First-principles data

Task: estimate the DFT-r2SCAN result for Sr replacing Ga in beta-gallium oxide (Ga site, CN = 6 (O), d_avg = 2.00 Å, M = 1 μB (q = +2), 2 μB (q = +1)) (remark: the same atoms are lower as another defect; the spin is unsure; may be a broken-symmetry spin state; one charge would lose its carrier to a band; such values missed their lab check).
Answer: ħΩ (charge +2, +2/+1 configuration coordinate) 28 meV, ΔE_rel at q = +1, initial geometry q = +2 0.72 eV, Huang–Rhys factor S for relaxation in charge state +1 from the geometry of charge state +2 15, ħΩ (charge +1, +2/+1 configuration coordinate) 38 meV and emission FWHM at 0 K for electron capture in charge state +2 0.41 eV

Q: What does DFT-r2SCAN give for an interstitial H atom complexed with an interstitial O atom in zinc-blende Si0.5Ge0.5 (ordered-alloy cell, N↑ − N↓ equivalent to 1 μB with defect charge 0 and 0 μB with defect charge -1) (remark: one charge is never the lowest (negative U); such values missed their lab check)?
A: The ħΩ (charge 0, 0/-1 configuration coordinate) is 15 meV, the ΔE_rel at q = -1, initial geometry q = 0 is 0.43 eV, the Huang–Rhys factor S for relaxation in charge state -1 from the geometry of charge state 0 is 18 and the ħΩ (charge -1, 0/-1 configuration coordinate) is 23 meV.

Q: What does DFT-r2SCAN give for Mg on Hf's site next to a vacancy of O in monoclinic HfO2 (P21/c) (on the O site with 3 Hf neighbours at a mean 2.08 Å, net spin 0 μB at charge +2 and 1 μB at charge +1) (remark: one charge is never the lowest (negative U); one vibration describes it poorly; such values missed their lab check)?
A: The ħΩ (charge +2, +2/+1 configuration coordinate) is 67 meV, the Huang–Rhys factor S for relaxation in charge state +1 from the geometry of charge state +2 is 130 and the ħΩ (charge +1, +2/+1 configuration coordinate) is 28 meV.

Q: What does DFT-r2SCAN give for Ru replacing Zn in zincite (zinc oxide) (μ_tot(q = +2) = 4 μB, μ_tot(q = +1) = 5 μB, q = +2 in a metastable atomic configuration) (remark: one vibration describes it poorly; such values missed their lab check)?
A: The ħΩ (charge +2, +2/+1 configuration coordinate) is 38 meV and the ħΩ (charge +1, +2/+1 configuration coordinate) is 37 meV.

Task: estimate the DFT-HSE06 result for a substitutional Al impurity complexed with a substitutional B impurity in diamond cubic silicon (spin state with total moment 1 μB for defect charge -1 and 0 μB for defect charge -2) (remark: the pair isn't bound at some charges; such values missed their lab check).
Answer: ħΩ (charge -1, -1/-2 configuration coordinate) 32 meV, ΔE_rel at q = -2, initial geometry q = -1 0.16 eV, Huang–Rhys factor S for relaxation in charge state -2 from the geometry of charge state -1 3.9, ħΩ (charge -2, -1/-2 configuration coordinate) 41 meV and emission FWHM at 0 K for electron capture in charge state -1 0.19 eV

Q: What does DFT-r2SCAN give for interstitial F in calcium fluoride (CaF2) (Fm-3m, No. 225) (spin state with total moment 1 μB for defect charge 0 and 0 μB for defect charge -1) (remark: such values missed their lab check)?
A: The ħΩ (charge 0, 0/-1 configuration coordinate) is 34 meV, the ΔE_rel at q = -1, initial geometry q = 0 is 2.30 eV, the Huang–Rhys factor S for relaxation in charge state -1 from the geometry of charge state 0 is 54, the ħΩ (charge -1, 0/-1 configuration coordinate) is 39 meV and the emission FWHM at 0 K for electron capture in charge state 0 is 0.83 eV.

Q: What does DD-r2SCAN give for Ca on Ga's site next to P on N's site in wurtzite GaN (P63mc) (net spin 0 μB at charge +1 and 1 μB at charge 0, in a metastable form at charge +1) (remark: it has rearranged away from the named sites; one vibration describes it poorly; such values missed their lab check)?
A: The ħΩ (charge +1, +1/0 configuration coordinate) is 34 meV, the Huang–Rhys factor S for relaxation in charge state 0 from the geometry of charge state +1 is 110 and the ħΩ (charge 0, +1/0 configuration coordinate) is 26 meV.

Q: What does DD-r2SCAN give for Al replacing Ga complexed with an interstitial F atom in IGZO (InGaZnO4) (P2/m, No. 10) (ordered cations, spin moment of 3 μB in the +2 charge state and 2 μB in the +1 charge state) (remark: the same atoms are lower as another defect; such values missed their lab check)?
A: The ħΩ (charge +2, +2/+1 configuration coordinate) is 24 meV, the ΔE_rel at q = +1, initial geometry q = +2 is 1.48 eV, the Huang–Rhys factor S for relaxation in charge state +1 from the geometry of charge state +2 is 44, the ħΩ (charge +1, +2/+1 configuration coordinate) is 30 meV and the emission FWHM at 0 K for electron capture in charge state +2 is 0.51 eV.

Q: What does DFT-r2SCAN give for Fe replacing Hf in ordered Hf0.5Zr0.5O2 (Pc, No. 7) (μ_tot(q = +2) = 4 μB, μ_tot(q = +1) = 5 μB, q = +2 in a metastable atomic configuration) (remark: the same atoms are lower as another defect; may be a broken-symmetry spin state; the spin is unsure; a lower electronic state was found; such values missed their lab check)?
A: The ħΩ (charge +2, +2/+1 configuration coordinate) is 36 meV, the ΔE_rel at q = +1, initial geometry q = +2 is 1.19 eV, the Huang–Rhys factor S for relaxation in charge state +1 from the geometry of charge state +2 is 31 and the ħΩ (charge +1, +2/+1 configuration coordinate) is 32 meV.